First-principles data

SrRh3Cu2 (space group P6/mmm) was studied in r2SCAN, where its width of hyperbolic range equals 0.00 eV and its mean interband ε2 from 800 to 2500 nm equals 56. Within r2SCAN, MgGa<sub>4</sub>Al (space group P6/mmm) is found to have a width of hyperbolic range of 0.00 eV and a mean interband ε2 from 800 to 2500 nm of 94. Within r2SCAN, Y<sub>3</sub>RuZn (space group Fmmm) is found to have a width of hyperbolic range of 0.00 eV and a mean interband ε2 from 800 to 2500 nm of 37. CaPdP (space group I41md) was studied in r2SCAN, where its width of hyperbolic range equals 0.00 eV and its mean interband ε2 from 800 to 2500 nm equals 10. Within r2SCAN, Au<sub>4</sub>InBi (space group Cmcm) is found to have a width of hyperbolic range of 0.00 eV and a mean interband ε2 from 800 to 2500 nm of 67. MgNi<sub>4</sub>Al<sub>3</sub> (space group P4/mmm) was studied in r2SCAN, where its width of hyperbolic range equals 0.00 eV and its mean interband ε2 from 800 to 2500 nm equals 20. Mg<sub>4</sub>IrAu<sub>3</sub> (space group P4/mmm) was studied in r2SCAN, where its width of hyperbolic range equals 0.00 eV and its mean interband ε2 from 800 to 2500 nm equals 48. Within r2SCAN, Y<sub>2</sub>Ag<sub>3</sub>Au<sub>2</sub> (space group Cmmm) is found to have a width of hyperbolic range of 0.00 eV and a mean interband ε2 from 800 to 2500 nm of 29. Within r2SCAN, SrPtZnAl (space group R3m) is found to have a width of hyperbolic range of 0.00 eV and a mean interband ε2 from 800 to 2500 nm of 30. Within r2SCAN, Pt3Au2Ga8 (space group Cmmm) is found to have a width of hyperbolic range of 0.00 eV and a mean interband ε2 from 800 to 2500 nm of 49. Y3Ni3Al (space group Cmcm) was studied in r2SCAN, where its width of hyperbolic range equals 0.00 eV and its mean interband ε2 from 800 to 2500 nm equals 43. LaPdPt2 (space group R-3m) was studied in r2SCAN, where its width of hyperbolic range equals 0.00 eV and its mean interband ε2 from 800 to 2500 nm equals 35. Within r2SCAN, La<sub>2</sub>Mg<sub>3</sub>Ni<sub>2</sub>Al (space group Cm) is found to have a width of hyperbolic range of 0.00 eV and a mean interband ε2 from 800 to 2500 nm of 36. Y<sub>3</sub>Ru<sub>2</sub>Au (space group P4/mmm) was studied in r2SCAN, where its width of hyperbolic range equals 0.00 eV and its mean interband ε2 from 800 to 2500 nm equals 35. Within r2SCAN+rVV10, BaPd<sub>2</sub>Bi<sub>2</sub> (space group P4/nmm) is found to have a width of hyperbolic range of 0.00 eV and a mean interband ε2 from 800 to 2500 nm of 31. Within r2SCAN+rVV10, MgSn<sub>2</sub>Bi (space group P2<sub>1</sub>/m) is found to have a width of hyperbolic range of 0.00 eV and a mean interband ε2 from 800 to 2500 nm of 57.